DFT results

WRh8 (space group I4/mmm) by DFT (r2SCAN) => CIELAB lightness L* 88, CIELAB a* 0.00, colour coordinate b* -1, chroma (C*_ab) 1
HfTi2Sn (space group Cmcm) by DFT (r2SCAN) => zz component of the Hf electric-field-gradient tensor in its principal axis system -9.22 ×10²¹ V/m², quadrupole asymmetry parameter for hafnium 0.03, abs(C_Q) for Hf 751 MHz, Hf NQR frequency ν_NQR (highest line) 161 MHz, zz component of the Sn electric-field-gradient tensor in its principal axis system -0.86 ×10²¹ V/m², quadrupole asymmetry parameter for tin 0.11
Mg5Ir (space group C2/m) by DFT (r2SCAN) => number of electrons outside the atoms per formula unit 0.16
RbTeS3 (space group P-1) by r2SCAN+rVV10 => ⟨V_Bader⟩(Rb) 27.5 Å^3, ⟨V_Bader⟩(Te) 23.7 Å^3, ⟨V_Bader⟩(S) 31.6 Å^3
Pd5InAl2 (space group I4/mmm) by DFT (r2SCAN) => R(450 nm) 46 %, R(550 nm) 59 %, R(633 nm) 64 %, R(650 nm) 65 %
Nb3Mo2Au (space group P4/mmm) by DFT (r2SCAN) => ρλ figure of merit along the worst transport axis 11.1 ×10⁻¹⁶ Ω m²
Nb6ZnSn (space group Cmmm) by DFT (r2SCAN) => bulk modulus K 168 GPa
Mg14MnVO16 (space group Pmmm) by r2SCAN+U shifted to the HSE06 gap => absorption threshold for vertical transitions at α = 1 μm⁻¹ 4.17 eV, calculated absorption onset relative to the band gap 1.19 eV, absorption threshold for vertical transitions at α = 10 μm⁻¹ 4.21 eV, absorption coefficient at 589 nm from direct transitions 0.00 per μm, ideal PCE at 0.5 μm absorber thickness (direct transitions only) 0.1 %